{"formula": "Sr2MnO2Cl2", "sg": "I4/mmm", "case": "uniaxial strain ε = -0.8% along [001]", "xc": "PBEsol+DMFT", "maximum long-time d-shell magnetic moment in the paramagnetic phase [μ_B]": 4.790, "max. instantaneous d moment [μ_B]": 4.812}
{"formula": "Hf3VCN3", "sg": "I4mm", "xc": "PBEsol+DMFT", "remark": "not the ground state", "maximum long-time d-shell magnetic moment in the paramagnetic phase [μ_B]": 2.031, "max. instantaneous d moment [μ_B]": 2.478}
{"formula": "NbAsP", "sg": "P4/nmm", "case": "on the lattice of HfAsP", "xc": "PBEsol+DMFT", "maximum long-time d-shell magnetic moment in the paramagnetic phase [μ_B]": 0.074, "max. instantaneous d moment [μ_B]": 1.709, "quasiparticle mass enhancement": 1.058}
{"formula": "Pb2FeWO6", "sg": "Fm-3m", "xc": "PBEsol+DMFT", "maximum long-time d-shell magnetic moment in the paramagnetic phase [μ_B]": 3.809, "max. instantaneous d moment [μ_B]": 3.845}
{"formula": "TiSnTe4", "sg": "P3m1", "xc": "PBEsol+DMFT", "maximum long-time d-shell magnetic moment in the paramagnetic phase [μ_B]": 0.137, "max. instantaneous d moment [μ_B]": 1.517, "quasiparticle mass enhancement": 1.062}
{"formula": "B2 NiMn", "sg": "Pm-3m", "xc": "PBEsol+DMFT", "maximum long-time d-shell magnetic moment in the paramagnetic phase [μ_B]": 3.641, "max. instantaneous d moment [μ_B]": 3.772}
{"formula": "OsPdBi", "sg": "F-43m", "xc": "PBEsol+DMFT", "maximum long-time d-shell magnetic moment in the paramagnetic phase [μ_B]": 0.016, "max. instantaneous d moment [μ_B]": 0.691, "quasiparticle mass enhancement": 1.006}
{"formula": "MnCuP4", "sg": "P2/m", "xc": "PBEsol+DMFT", "maximum long-time d-shell magnetic moment in the paramagnetic phase [μ_B]": 0.195, "max. instantaneous d moment [μ_B]": 1.830, "quasiparticle mass enhancement": 1.134}
{"formula": "Ti3Pd", "sg": "Pm-3n", "xc": "PBEsol+DMFT", "maximum long-time d-shell magnetic moment in the paramagnetic phase [μ_B]": 0.250, "max. instantaneous d moment [μ_B]": 1.669, "quasiparticle mass enhancement": 1.241}
{"formula": "Ni7Al", "sg": "I4/mmm", "case": "(100) plane strained biaxially by +1.5%", "xc": "PBEsol+DMFT", "maximum long-time d-shell magnetic moment in the paramagnetic phase [μ_B]": 0.288, "max. instantaneous d moment [μ_B]": 1.042, "quasiparticle mass enhancement": 1.985}
{"formula": "TaWRu4", "sg": "Cmmm", "xc": "PBEsol+DMFT", "maximum long-time d-shell magnetic moment in the paramagnetic phase [μ_B]": 0.180, "max. instantaneous d moment [μ_B]": 1.529, "quasiparticle mass enhancement": 1.234}
{"formula": "Nb6SbAl", "sg": "Pm-3", "xc": "PBEsol+DMFT", "maximum long-time d-shell magnetic moment in the paramagnetic phase [μ_B]": 0.147, "max. instantaneous d moment [μ_B]": 1.741, "quasiparticle mass enhancement": 1.123}
{"formula": "Zr2TaNbGe2", "sg": "Immm", "xc": "PBEsol+DMFT", "maximum long-time d-shell magnetic moment in the paramagnetic phase [μ_B]": 0.000, "max. instantaneous d moment [μ_B]": 1.692, "quasiparticle mass enhancement": 1.023}
{"formula": "Na2TiTeO6", "sg": "R3", "case": "(0001) plane strained biaxially by -2.4%", "xc": "PBEsol+DMFT", "maximum long-time d-shell magnetic moment in the paramagnetic phase [μ_B]": 0.038, "max. instantaneous d moment [μ_B]": 1.156}
{"formula": "Pd2InTi", "sg": "P4/mmm", "xc": "PBEsol+DMFT", "maximum long-time d-shell magnetic moment in the paramagnetic phase [μ_B]": 0.185, "max. instantaneous d moment [μ_B]": 1.592, "quasiparticle mass enhancement": 1.171}
{"formula": "VOBr", "sg": "Pmmn", "xc": "PBEsol+DMFT", "maximum long-time d-shell magnetic moment in the paramagnetic phase [μ_B]": 1.978, "max. instantaneous d moment [μ_B]": 2.185}
{"formula": "RuZr", "sg": "R-3m", "xc": "PBEsol+DMFT", "maximum long-time d-shell magnetic moment in the paramagnetic phase [μ_B]": 0.051, "max. instantaneous d moment [μ_B]": 1.470, "quasiparticle mass enhancement": 1.066}
{"formula": "CrAlH6", "sg": "R-3", "xc": "PBEsol+DMFT", "maximum long-time d-shell magnetic moment in the paramagnetic phase [μ_B]": 3.258, "max. instantaneous d moment [μ_B]": 3.448}
{"formula": "WNi3Mg2", "sg": "P4/mmm", "xc": "PBEsol+DMFT", "maximum long-time d-shell magnetic moment in the paramagnetic phase [μ_B]": 0.066, "max. instantaneous d moment [μ_B]": 0.993, "quasiparticle mass enhancement": 1.202}
{"formula": "CoNi2Ga", "sg": "P4/mmm", "case": "-3% uniaxial strain along [001], other dimensions held", "xc": "PBEsol+DMFT", "maximum long-time d-shell magnetic moment in the paramagnetic phase [μ_B]": 1.136, "max. instantaneous d moment [μ_B]": 1.654, "quasiparticle mass enhancement": 2.959}
{"formula": "BaSrMnWO6", "sg": "F-43m", "xc": "PBEsol+DMFT", "maximum long-time d-shell magnetic moment in the paramagnetic phase [μ_B]": 4.791, "max. instantaneous d moment [μ_B]": 4.812}
{"formula": "MnFe3Ni2Ge2", "sg": "Fmmm", "xc": "PBEsol+DMFT", "maximum long-time d-shell magnetic moment in the paramagnetic phase [μ_B]": 2.937, "max. instantaneous d moment [μ_B]": 3.232}
{"formula": "ordered Fe2As0.5P0.5", "sg": "Imma", "xc": "PBEsol+DMFT", "remark": "not the ground state", "maximum long-time d-shell magnetic moment in the paramagnetic phase [μ_B]": 1.963, "max. instantaneous d moment [μ_B]": 2.433, "quasiparticle mass enhancement": 3.279}
{"formula": "Ir2Ni", "sg": "P-3m1", "case": "under uniaxial strain of +2% in the [11-20] direction, other dimensions fixed", "xc": "PBEsol+DMFT", "maximum long-time d-shell magnetic moment in the paramagnetic phase [μ_B]": 0.172, "max. instantaneous d moment [μ_B]": 1.056, "quasiparticle mass enhancement": 1.296}